crystal & space group & case & theory & work function φ [eV] \\
\hline
(110) In₃CuMg₄ surface & P4/mmm, tetragonal & - & r2SCAN & 3.98 \\
(021) RuMo₂B₂ surface & Pnnm, orthorhombic & - & r2SCAN & 4.22 \\
(112) Pt₁₂Mn₃Ta surface & P4/mmm, tetragonal & - & r2SCAN & 4.87 \\
MgPtIn & Pnma & (112) surface & r2SCAN & 4.09 \\
(112̄2) ZnZr₅Sb₃ surface & P6₃/mcm, hexagonal & - & r2SCAN & 3.82 \\
(111) Al₂Co₃B₂ surface & Cmmm, orthorhombic & - & r2SCAN & 4.93 \\
(021) Al₄CoMg surface & Cmcm, orthorhombic & - & r2SCAN & 3.62 \\
(101) Sc₂GeO₂ surface & I4/mmm, tetragonal & - & r2SCAN & 3.51 \\
TiWCu & P4/nmm & (103) surface & r2SCAN & 4.49 \\
(111) B32 InLi surface & - & - & PBEsol & 3.34 \\
(117) Fe₄Cr surface & Fmmm, orthorhombic & - & r2SCAN & 4.47 \\
Mg2Al7 & P-31m & (2-1-11) surface & PBEsol & 3.94 \\